DFT results

When brookite TiO2 with 1 Al for Ti and 1 P for Ti in 16 formula units (most favorable arrangement found, P1 symmetry, no external stress) is calculated with r2SCAN+rVV10 (remark: not checked against measurements; the brookite cell's phonons weren't tested), the mean bond length of Ti is 1.939 Å, the effective coordination number of Ti is 5.7, the mean bond length of Al is 1.902 Å, the effective coordination number of Al is 5.9, the mean bond length of P is 1.725 Å and the effective coordination number of P is 5.9.
We ran ωB97X-D3(BJ) on the silylation channel of the gas-phase HfCl4 + SiH4 reaction leading to Hf(SiH3)Cl3 + HCl and found that its reaction entropy at 298 K and 1 bar is 23.4 J/(mol K) and its zero-point contribution to the reaction enthalpy is -4.6 kJ/mol.
We ran rev-vdW-DF2 on the reaction AlCpCl* → Al(Cp)* + Cl* on Al/Rh-terminated RhAl(110) and found that its Al-Cl distance in the transition state (breaking bond) is 2.56 Å, its magnitude of the transition state's imaginary frequency (rigid slab) is 54 cm-1, its net Bader charge on the adsorbate in the transition state is 0.27 e and its zero-point correction to the forward barrier is 0.02 eV.
When dicobalt hexacarbonyl tert-butylacetylene adsorbed on AlN(0001), with NH2 on three in four of the top Al atoms and NH3 on the rest (coverage 1.00 per nm², intact) is calculated with HSE06-D3//r2SCAN+rVV10 (remark: not checked against measurements; the slab has an unscreened polarization field), the adsorption energy (negative if bound) is -0.99 eV.
We ran DFT (r2SCAN) on a S_O center in baddeleyite-type hafnia (q = +2, 3-fold coordinated O site, host O–Hf bond lengths 2.04–2.14 Å) (remark: such values missed their lab check) and found that its initial-state O 1s binding-energy shift from the perfect crystal (one atom 3.0 Å from the defect's centre) is 0.37 eV, its initial-state O 1s binding-energy shift from the perfect crystal (one atom 3.3 Å from the defect's centre) is 0.28 eV, its initial-state O 1s binding-energy shift from the perfect crystal (mean over 2 atoms 3.4 Å from the defect's centre) is 0.40 eV, its initial-state O 1s binding-energy shift from the perfect crystal (one atom 3.8 Å from the defect's centre) is 0.57 eV, its initial-state O 1s binding-energy shift from the perfect crystal (one atom 4.0 Å from the defect's centre) is 0.61 eV and its initial-state O 1s binding-energy shift from the perfect crystal (one atom 4.1 Å from the defect's centre) is 0.73 eV.
When the transition state of the gas-phase reaction Si(CH3)3(NHSi(CH3)3) + SiCl(OSiH3)3 → SiCl(CH3)3 + Si(CH3)3(NHSi(OSiH3)3) (singlet path; second reactant: a molecular model of a chloride; surface modeled: silica) is calculated with ωB97X-D3(BJ), the magnitude of the imaginary frequency is 118 cm-1 and the total Hirshfeld charge on the first reactant's atoms is 0.12 e.
When an O atom (bonded to 1 In, 1 Ga and 1 Zn; 1.59 Å from the defect) at interstitial H (charge -1; as a hydroxyl; nearest metals Ga at 2.4 Å, Zn at 2.7 Å, In at 2.7 Å, In at 2.9 Å and Ga at 2.9 Å) in InGaZnO4 in a low-density amorphous state at 4.75 g/cm³ is calculated with DFT (r2SCAN) (remark: not checked against measurements; a learned potential made the glass; it may ionize in a larger cell; metals trap two of the electrons, and in HSE06 such forms are almost never as stable as charge +1; without the cell's charged background, about 0.2 eV higher per unit of positive charge; with the core hole its sign may differ), the initial-state O 1s binding-energy shift (relative to its element's mean in the defect-free film) is -0.33 eV and the initial-state O 1s binding-energy shift (relative to the same atom without the defect) is -0.58 eV.
When a periodically ordered alloy containing 1 Zn_Ga per 8 Ga lattice sites in gallium(III) arsenide (GaAs) [F-43m, no. 216] (neutral Ga7ZnAs8 supercell, space group F-43m, uniaxial tension along [111], all other stress components relaxed) is calculated with DFT (r2SCAN), the transverse strain (along [1-10], at 1% tensile strain) is -0.2 %, the transverse strain (along [1-10], at 2.5% tensile strain) is -0.6 %, the transverse strain (along [1-10], at 5% tensile strain) is -1.0 %, the transverse strain (along [1-10], at 7.5% tensile strain) is -1.5 %, the transverse strain (along [1-10], at 10% tensile strain) is -1.7 % and the transverse strain (along [1-10], at 12.5% tensile strain) is -1.9 %.
We ran HSE06 (partly with r2SCAN force constants) + T-matrix and Boltzmann transport on a substitutional Zn impurity at the B site in c-boron nitride (1×10²⁰ cm⁻³ of defects in the -1 charge state, neglecting phonon-carrier scattering) (remark: the same calculation in r2SCAN missed its lab check on dopants that give free carriers; the defect's scattering is probably a little low) and found that its lattice thermal conductivity at 300 K (free paths limited by boundaries to 20 nm) is 57.7 W/(m K), its lattice thermal conductivity at 300 K (free paths limited by boundaries to 100 nm) is 140 W/(m K) and its lattice thermal conductivity at 300 K (free paths limited by boundaries to 1000 nm) is 241 W/(m K).
When perovskite LaAlO3 (stress-free, space group Imma, pseudocubic axes a ≤ b ≤ c) is calculated with DFT (LDA) (remark: the same calculation in r2SCAN+rVV10 missed its lab check), the soft-mode frequency along a is 182 cm-1, the soft-mode frequency along b is 176 cm-1, the soft-mode frequency along c is 176 cm-1, the soft-mode share of the ionic permittivity along a is 0.78, the soft-mode share of the ionic permittivity along b is 0.43 and the soft-mode share of the ionic permittivity along c is 0.43.
We ran r2SCAN+rVV10 on CO adsorbed on bare α-quartz SiO2(0001) with siloxane-bridge termination (not dissociated, surface concentration 0.70E14 cm-2) and found that its net Bader charge on the adsorbate is 0.00 e and its vacuum level shift on adsorption is 0.02 eV.
When the reaction MoO2Cl2* → MoOCl2* + O* on Mo(110) precovered with 6.2 O per nm² (1.12 nm² cell) is calculated with RPBE//rev-vdW-DF2 (remark: the layer rearranges into a higher form than its reference, and a lower one may exist; an adsorbed state may be short-lived; it may split as it lands), the activation barrier from the adsorbed reactant is 0.55 eV.